Simulation summary

crystal; space group; case; functional; remark; defect formation energy [eV]
PbS2; I4/mcm; neutral Pb vacancy, 24-atom cell, S-rich; GGA-PBEsol; -; 0.65
ordered AlSe0.5S0.5; P-6m2, hexagonal; neutral sulfur self-interstitial (S_i), pure-element reservoirs, 72-atom supercell; MACE-MPA-0+D3(BJ) (machine-learned potential); -; -1.24
HfTiO4; P21; neutral O interstitial, 24-atom cell, from the pure elements; r²SCAN+rVV10; doubtful: it includes the strain energy of another functional's geometry; 1.73
Mg2SnSiN4; I-4, tetragonal; neutral antisite silicon on the tin sublattice (Si_Sn), pure-element reservoirs, 32-atom supercell; SCAN; doubtful: it includes the strain energy of another functional's geometry; -2.99
MgZn2O3; Pmm2, orthorhombic; neutral oxygen-site vacancy (V_O) (site 2 of 4), pure-element reservoirs, 24-atom supercell; GGA-PBE; doubtful: it includes the strain energy of another functional's geometry; 3.79
ordered Ga0.5Al0.5N; P3m1, trigonal; neutral antisite aluminum on the gallium sublattice (Al_Ga), pure-element reservoirs, 36-atom supercell; PBE+D3(BJ); doubtful: it includes the strain energy of another functional's geometry; -2.02
In2Ga4Sb3As3; P3m1; neutral As-on-Sb antisite (site 2 of 3), 36-atom cell, from the pure elements; PET-MAD-S 1.6 (machine-learned potential); -; -0.31
CuAl7; C2/m, monoclinic; neutral antisite copper on the aluminum sublattice (Cu_Al) (site 2 of 4), Al-rich case, periodic cell with 24 atoms; GGA-PBEsol; -; 0.16